{"formula": "ZrNi2Si2", "sg": "I4/mmm", "case": "Ga at the Si position, 10% Ga doping", "xc": "DFT (r2SCAN)", "near-Fermi-level density of states (DOS, window half-width ≈ 0.4 eV) [states/eV per atom]": 0.606}
{"formula": "SmPdP", "sg": "P63/mmc", "case": "Cu substituting for Pd, 1 in 8", "xc": "MACE-MPA-0 (machine-learned potential)", "substitutional energy [eV]": 0.7}
{"formula": "Hf5C3Sn2", "sg": "C2/m", "case": "Si at the C position (site 2 of 2), site fraction 1/9", "xc": "hybrid DFT (HSE06)", "substitutional energy [eV]": 2.7}
{"formula": "BaCu4As2", "sg": "R-3m", "case": "(10-10) surface, 4.8 Å film", "xc": "DFT (r2SCAN)", "near-Fermi-level density of states (DOS, window half-width ≈ 0.2 eV) [states/eV per atom]": 0.578}
{"formula": "Ta3WS7Se", "sg": "Cm", "case": "neutral N interstitial, relative to the pure elements, supercell of 36 atoms", "xc": "hybrid DFT (HSE06)", "remark": "doubtful: it includes the strain energy of another functional's geometry", "E_form [eV]": 1.7}
{"formula": "ordered SnS1.6Se0.4", "sg": "P-3m1", "case": "As at the S position (site 3 of 4), site fraction 1/24", "xc": "DFT (LDA)", "net spin magnetic moment per cell [μB]": 1, "maximum site-projected spin moment [μB]": 0.491}
{"formula": "Sc2ZnN", "sg": "Cmcm", "xc": "EV93", "near-Fermi-level density of states (DOS, window half-width ≈ 0.4 eV) [states/eV per atom]": 0.513}
{"formula": "Ti5CN4", "sg": "I4/mmm", "case": "neutral vacancy on the C sublattice, supercell size: 50 atoms", "xc": "DFT (r2SCAN)", "mean outward NN displacement Δr around the defect [Å]": 0.091, "greatest distance moved by any host atom [Å]": 0.133}
{"formula": "Cs3Au2Br (1 0 1) surface", "sg": "P4/mmm", "case": "8.0 Å thick film", "xc": "WC", "E_vac − E_CBM [eV]": 1.8}
{"formula": "MgVN2 (11-20) surface", "sg": "R-3m", "case": "5.8 Å thick film", "xc": "SCAN+rVV10", "near-Fermi-level density of states (DOS, window half-width ≈ 0.2 eV) [states/eV per atom]": 0.208, "spin polarization around the Fermi energy [%]": 97.47, "maximum site-projected spin moment [μB]": 1.059}
{"formula": "Y3PdCu2", "sg": "P4/mmm", "xc": "PET-OMat-S (machine-learned potential)", "bulk elastic modulus [GPa]": 73}
{"formula": "HfIrAl5", "sg": "P4/mmm", "case": "Ta substituting for Hf, 1 in 4", "xc": "DFT (r2SCAN)", "substitutional energy [eV]": 1.2}
{"formula": "Zr2Ni7 (0 0 1) surface", "sg": "C2/m", "case": "17.9 Å thick film", "xc": "SOGGA", "work function φ [eV]": 4.9}
{"formula": "PdAuBi6", "sg": "R-3", "xc": "HISS", "near-Fermi-level density of states (DOS, window half-width ≈ 0.2 eV) [states/eV per atom]": 0.453}
{"formula": "Nb2ZnAl3", "sg": "P63/mmc", "xc": "DFT (r2SCAN)", "a-axis lattice constant [Å]": 5.135, "c lattice constant [Å]": 8.109, "ρ_calc [g/cc]": 5.958, "mean NN distance [Å]": 2.652, "minimum atomic pair distance r_min [Å]": 2.497}
{"formula": "Co2Pt2Cu", "sg": "Imm2", "xc": "SevenNet-0 (machine-learned potential)", "formation energy from the elements [eV per atom]": 0.0}
{"formula": "Zr2Se3Te", "sg": "C2/m", "xc": "HSE06+D3", "a-axis lattice constant [Å]": 14.60, "unit-cell parameter b [Å]": 3.834, "c lattice constant [Å]": 13.22, "ρ_calc [g/cc]": 5.508, "mean NN distance [Å]": 2.703, "lattice angle β of the conventional cell [deg]": 116.9}
{"formula": "cobalt phosphoselenide (CoPSe)", "sg": "Pbca", "xc": "PET-OMat-S (machine-learned potential)", "formation energy from the elements [eV per atom]": -0.5}
{"formula": "MnTa2F12", "case": "neutral vacancy on the F sublattice (site 6 of 6) in a sheet, supercell size: 30 atoms", "xc": "HSEsol", "ionization potential [eV]": 6.5}
{"formula": "SrPtIn", "sg": "P213", "case": "(001) surface, 7.0 Å film", "xc": "hybrid DFT (HSE06)", "calculated E_gap [eV]": 0.0}
{"formula": "chalcostibite copper antimony disulphide", "xc": "DFT-PBEsol", "calculated largest energy gap near the Fermi level [eV]": 0.613, "calculated electronic gap between occupied and empty levels [eV]": 0.613, "observed": "optical gap = 1.5 eV (surface oxidised to antimony oxide, optical measurements)"}
{"formula": "WMoGe2Si2", "sg": "Amm2", "xc": "DFT (r2SCAN)", "a-axis lattice constant [Å]": 4.616, "unit-cell parameter b [Å]": 4.621, "c lattice constant [Å]": 7.993}
{"formula": "CoPdNi2", "sg": "R3m", "case": "(11-20) surface, 5.1 Å film", "xc": "DFT (r2SCAN)", "surface energy γ [J m-2]": 2.0}
{"formula": "Heusler TiFe2Ga (1 1 0) surface", "case": "4.1 Å thick film", "xc": "DFT (LDA)", "work function φ [eV]": 4.5}
{"formula": "ZrPt2S2Se4", "sg": "Cm", "case": "freestanding sheet, layer count 2", "xc": "HSE06+D3", "calculated E_gap [eV]": 1.4}
{"formula": "NbW4", "sg": "C2/m", "xc": "optB88-vdW", "near-Fermi-level density of states (DOS, window half-width ≈ 0.2 eV) [states/eV per atom]": 0.416}
{"formula": "RbTlZn2Sb2", "sg": "P-3m1", "xc": "DFT (r2SCAN)", "a-axis lattice constant [Å]": 4.529, "c lattice constant [Å]": 10.67}
{"formula": "Sc2AlIn3Te8", "sg": "C2/m", "xc": "PET-MAD-S 1.6 (machine-learned potential)", "formation energy from the elements [eV per atom]": -0.8}
{"formula": "Mn3FeBC3", "sg": "Pm", "xc": "r2SCAN+rVV10", "formation energy from the elements [eV per atom]": 0.0}
{"formula": "YFBr2", "sg": "P63/mmc", "case": "sheet, 1 layer", "xc": "DFT (LDA)", "calculated E_gap [eV]": 3.8}
{"formula": "CaZnF5", "sg": "C2/c", "case": "Hg at the Zn position, site fraction 1/4", "xc": "DFT (r2SCAN)", "a-axis lattice constant [Å]": 8.980, "unit-cell parameter b [Å]": 6.487, "c lattice constant [Å]": 7.818, "average of the 6 shortest interatomic distances from the doping site [Å]": 2.094, "change in average atomic volume [%]": 3.271}
{"formula": "Sn3Sb2Se6", "sg": "P-31m", "case": "Al at the Sn position (site 2 of 2), site fraction 1/9", "xc": "DFT-PBEsol", "substitutional energy [eV]": -0.1}